Calculated properties

| crystal | system | functional | remark | Ce-projected weight of the conduction-band edge [%] | conduction-band-edge spin splitting ΔE_c (minority − majority) [eV] |
|---|---|---|---|---|---|
| Ce-doped MgZnO2 (Pmc2₁), 6.25% Ce_Zn, 1.3×10²¹ cm⁻³ | ordered alloy, periodic array of neutral dopants, at the undoped r2SCAN lattice, no spin-orbit coupling | TASK on r2SCAN geometries | not checked against measurements | 5.3 | 0.035 |